{"formula": "intermetallic Ba4AlSn3", "sg": "Pmm2", "xc": "r²SCAN", "volume per atom [Å³ per atom]": 40}
{"formula": "intermetallic MnFeRh4Al2", "sg": "P4/mmm", "xc": "r²SCAN", "formation energy per atom [eV atom⁻¹]": -0.8}